r2SCAN+U gives MnVF6 (R-3, rhombohedral) a ρ_calc of 3.46 g/cc.
r2SCAN gives LuRu2C2 (R-3m, rhombohedral) (non-spin-polarized) a ρ_calc of 10.49 g/cc, a cohesive energy of the solid of 6.56 eV per atom and a DOS(EF) of 0.526 per eV per atom.
r2SCAN predicts that Ba3SiO5 (I4/mcm, tetragonal) has a ρ_calc of 5.75 g/cc, an energy relative to competing phases of -5 meV/atom and a cohesive energy of the solid of 5.93 eV per atom.
r2SCAN gives NaLiBa2H6 (P-6m2) a ρ_calc of 3.70 g/cc, an energy relative to competing phases of 27 meV/atom and a cohesive energy of the solid of 2.61 eV per atom.
r2SCAN predicts that TiTa2Ni2C3 (I4/mmm) has a ρ_calc of 10.62 g/cc, a cohesive energy of the solid of 7.15 eV per atom and a DOS(EF) of 0.63 per eV per atom.
r2SCAN+rVV10 gives Nb2CCl2 (R-3m, rhombohedral) a ρ_calc of 5.60 g/cc, an energy relative to competing phases of 97 meV/atom, a cohesive energy of the solid of 5.93 eV per atom and a DOS(EF) of 0.32 per eV per atom.
r2SCAN gives Ti2NbMo (Fm-3m) a ρ_calc of 7.18 g/cc, a cohesive energy of the solid of 5.29 eV per atom and a DOS(EF) of 1.911 per eV per atom.
PBE gives YPt2Si2 (P4/nmm, tetragonal) a ρ_calc of 10.20 g/cc, an energy relative to competing phases of -56 meV/atom, a cohesive energy of the solid of 5.97 eV per atom and a DOS(EF) of 0.49 per eV per atom.
r2SCAN predicts that BaRuH8 (Cmcm, orthorhombic) has a ρ_calc of 3.78 g/cc, an energy relative to competing phases of 23 meV/atom and a cohesive energy of the solid of 3.01 eV per atom.
PBE predicts that CsSmZnTe3 (Cmcm, orthorhombic) has a ρ_calc of 5.24 g/cc and an energy relative to competing phases of -18 meV/atom. Experiment gives it a density of 5.575 g/cm³ (orthorhombic, 153 K, calculated from X-ray cell).
r2SCAN gives ordered Cs0.5Li0.5Co2As2 (P4/mmm, tetragonal) a ρ_calc of 6.18 g/cc, a cohesive energy of the solid of 3.59 eV per atom and a DOS(EF) of 0.365 per eV per atom.
r2SCAN+U gives Cs3NiCl5 (Cmcm) a ρ_calc of 3.68 g/cc and an energy relative to competing phases of 49 meV/atom.
r2SCAN+U predicts that KFe2F6 (P4/nmm, tetragonal) has a ρ_calc of 3.41 g/cc and an energy relative to competing phases of 8 meV/atom.
r2SCAN+rVV10 gives NiMn2P3O9F3 (P6_3mc, hexagonal) a ρ_calc of 3.68 g/cc, an energy relative to competing phases of 20 meV/atom and a cohesive energy of the solid of 5.19 eV per atom.
r2SCAN+U predicts that Tl7Ni2F11 (Imm2, orthorhombic) has a ρ_calc of 7.89 g/cc.
r2SCAN predicts that PrMg2PdPb (I4/mmm, tetragonal) has a ρ_calc of 7.14 g/cc, an energy relative to competing phases of 6 meV/atom and a DOS(EF) of 0.45 per eV per atom.